We ran r²SCAN linear response on LiPbNdIrO6 (P21) (transition: Néel) and found that its mean-field Néel temperature by linear response is 292 K, its Curie-Weiss temperature by linear response is -555 K, its magnon bandwidth by linear response is 66 meV and its magnon speed by linear response is 28.9 km/s.